Simulation summary

compound & symmetry & case & theory & remark & result \\
\hline
wurtzite GaN & P63mc & Ir on Ga's site, charge -1, spin 3/2, about C3v symmetry, nucleus: N with 3 Ga at 1.90 to 1.91 Å and 1 Ir at 2.14 Å, 2.14 Å from the atom with the most spin, mean of 3 alike & DD-PBE0 on HSE06 geometries & - & isotropic ¹⁴N hfcc 7.44 MHz; nitrogen-14 anisotropic hyperfine parameter (A∥ − a)/2 1.38 MHz; ¹⁴N quadrupole coupling constant e²qQ/h 0.12 MHz; net spin within the atom's Voronoi cell 0.172 electrons \\
c-boron nitride & - & (Be_B + H_i) complex, charge -1, spin 1/2, about C3v symmetry, nucleus: N with 3 B at 1.52 Å and 1 Be at 1.64 Å, 3.13 Å from the atom with the most spin & PBEsol on HSE06 geometries & this charge is never the stable one & isotropic ¹⁴N hfcc 10.5 MHz; nitrogen-14 anisotropic hyperfine parameter (A∥ − a)/2 0.62 MHz; ¹⁴N quadrupole coupling constant e²qQ/h -1.93 MHz; net spin within the atom's Voronoi cell 0.012 electrons \\
β-Si3N4 & P63/m & C on Si's site next to Ti on Si's site, charge +1, spin 1/2, about C1 symmetry, nucleus: N with 2 Si at 1.72 Å and 1 Ti at 1.88 Å, 2.77 Å from the atom with the most spin & DD-PBE0 on HSE06 geometries & - & isotropic ¹⁴N hfcc 7.26 MHz; nitrogen-14 anisotropic hyperfine parameter (A∥ − a)/2 4.28 MHz; ¹⁴N quadrupole coupling constant e²qQ/h 0.82 MHz; net spin within the atom's Voronoi cell 0.075 electrons \\
aluminium nitride & - & Cd_Al center, charge 0, spin 1/2, about C3v symmetry, nucleus: N with 3 Al at 1.83 to 1.87 Å and 1 Cd at 2.12 Å, 3.49 Å from the atom with the most spin, mean of 3 alike & r2SCAN on HSE06 geometries & in a test radical the isotropic part was over 25% off the all-electron value & isotropic ¹⁴N hfcc 2.63 MHz; nitrogen-14 anisotropic hyperfine parameter (A∥ − a)/2 3.33 MHz \\